Simulation summary

1. Ba₂FeTaO₆ (Cmmm): r²SCAN+U net magnetization 0.0 μB per atom
2. SrHfO₃ (Pnma): DFT-PBE net magnetization 0.0 μB per atom
3. Cs2Sr3Ge2Si6 (R-3m): DFT-r2SCAN net magnetization 0.0 μB per atom
4. CrVO₄ (Cmm2): r²SCAN+U net magnetization 0.0 μB per atom
5. ScTaO4 (P21): DFT-r2SCAN net magnetization 0.0 μB per atom
6. Cu3Mg2O6 (C2/m): DFT-r2SCAN net magnetization 0.0 μB per atom
7. LiFe2As2 (P21): DFT-r2SCAN net magnetization 0.0 μB per atom
8. 4H-Ge (P6₃/mmc): r²SCAN+rVV10 net magnetization 0.0 μB per atom
9. Mn₂Se₂S (C2/m): DFT-r2SCAN net magnetization 1.6 μB per atom
10. Pd₆PtAl (Fm3̄m): DFT-PBE net magnetization 0.0 μB per atom
11. YMgNi (Cmcm): DFT-r2SCAN net magnetization 0.0 μB per atom
12. Na₂CuTaSe₄ (I222): DFT-r2SCAN net magnetization 0.0 μB per atom
13. Lu₂Ni₃ (Cmce): DFT-r2SCAN net magnetization 0.0 μB per atom
14. YSiF₇ (P2₁): DFT-r2SCAN net magnetization 0.0 μB per atom
15. MnFeGa (P6₃/mmc): DFT-r2SCAN net magnetization 2.0 μB per atom
16. ScVCO₂ (P3m1): r²SCAN+rVV10 net magnetization 0.0 μB per atom
17. Sb(N₃)₃ (R3̄): r²SCAN+D4 net magnetization 0.0 μB per atom
18. LiYPb (P63mc): DFT-r2SCAN net magnetization 0.0 μB per atom
19. CsAg₂Sb (I4₁/amd): DFT-r2SCAN net magnetization 0.0 μB per atom
20. LiB₆C (Amm2): DFT-r2SCAN net magnetization 0.0 μB per atom
21. mullite-type Bi₂Fe₂Al₂O₉: DFT-r2SCAN net magnetization 0.0 μB per atom
22. La₃SbO₃ (C2/m): r²SCAN+rVV10 net magnetization 0.0 μB per atom
23. RbLiF2 (Fd-3m): DFT-PBE net magnetization 0.0 μB per atom
24. Ag₃VO₄ (I4̄2d): DFT-r2SCAN net magnetization 0.0 μB per atom